r2SCAN meta-GGA run on TiRb2F5 in Immm, (0 1 0) surface, 12.6 Å thin film finished: density of states within about 0.2 eV of the Fermi energy = 0.145 states/eV per atom, spin polarisation of the electronic states near the Fermi level = 100 %, maximum atom-resolved spin moment = 0.857 μ_B